Simulation summary

r2SCAN+rVV10 run on CsRbSc2O4 (cesium rubidium scandium oxide) (No. 51) finished: density = 5.08 g/cm³, energy above competing phases = 40 meV/atom, cohesive energy = 5.62 eV/atom
r²SCAN run on ThCr2Si2-type Co2Si2Sr (No. 139) finished: density = 5.26 g/cm³, energy above competing phases = -10 meV/atom, cohesive energy = 4.57 eV/atom, states at Fermi level = 0.31 per eV per atom
r2SCAN+rVV10 run on Cs3ZnCl5 (cesium zinc chloride) (No. 140) finished: density = 3.58 g/cm³, energy above competing phases = -2 meV/atom, cohesive energy = 3.29 eV/atom
r²SCAN run on LiZr2Os3Si3 (lithium zirconium osmium silicide) (No. 38) finished: density = 10.33 g/cm³, energy above competing phases = 59 meV/atom, cohesive energy = 6.34 eV/atom, states at Fermi level = 0.21 per eV per atom